We ran r2SCAN-L on ZrScAu2 (P4mm) (remark: doubtful: the cell and its end members may not have kept one structure) and found that its mixing energy relative to ZrAu and ScAu in the P4/nmm structure is 37.78 meV per atom.